DFT results

| crystal | symmetry | case | theory | result |
|---|---|---|---|---|
| Au₂RuO₅ | P2₁/c, monoclinic | - | r2SCAN | maximum on-site magnetic moment 0.78 μ_B; magnetization 0.00 T; unsigned degree of spin polarisation at EF 0.00 %; energy gain of the FM state over the most stable alternative spin configuration -44 meV per magnetic atom |
| MgMn₇H₆ | Fm3̄m, cubic | - | r2SCAN | modulus of elasticity in shear 67 GPa; elastic modulus (E) 162 GPa |
| BaCoInO₄ | Pna2₁, orthorhombic | - | r²SCAN+U | maximum on-site magnetic moment 2.83 μ_B; magnetization 0.40 T; energy gain of the FM state over the most stable alternative spin configuration 1.3 meV per magnetic atom |
| InGeSb | Pbcn, orthorhombic | - | r²SCAN+rVV10 | net spin moment 0.0 μB/atom |
| CuTe₂Cl | P2₁/c, monoclinic | - | optB86b-vdW | net spin moment 0.0 μB/atom |
| Ni₂Pd₃B | P4₃32, cubic | - | r2SCAN | theoretical density 9.96 g cm⁻³; decomposition energy (negative if stable) 164 meV atom⁻¹; cohesion energy 4.67 eV/atom; DOS at the Fermi level 0.65 per eV per atom |
| SmAlSF₄ | Pm, monoclinic | - | r²SCAN+rVV10 | heat of formation -3.6 eV/atom |
| Ba₅C₂F₂ | R3̄m, rhombohedral | - | r2SCAN | mean atomic volume 37 A^3/atom |
| Th₂TcCo₃ | R3̄m, rhombohedral | treated as non-magnetic | r2SCAN | heat of formation 0.0 eV/atom |
| SrCuF₄ | I4/mcm, tetragonal | - | r²SCAN+U | calculated Eg (direct) 3.78 eV |
| Co₂GaB | Amm2, orthorhombic | - | r2SCAN | net spin moment 0.0 μB/atom |
| Si₃BN₅ | P3, trigonal | - | r2SCAN | net spin moment 0.0 μB/atom |
| SrLa₂GeO₆ | C2/m, monoclinic | treated as non-magnetic | r²SCAN+U | theoretical density 6.34 g cm⁻³ |
| Sc₂VCr₂Ge₄ | Pnma, orthorhombic | - | r2SCAN | wavenumber of the lowest optical phonon at the Γ point 76 cm-1; ω_max(Γ) without LO-TO splitting 285 cm-1 |
| SiBPO₆ | Fdd2, orthorhombic | - | r²SCAN0 | calculated band-gap energy 9.4 eV |
| Ta₂MnCo₃(101̄1) slab | P6₃/mmc, hexagonal | - | r²SCAN+rVV10 | surface energy per unit area 3.1 J m-2 |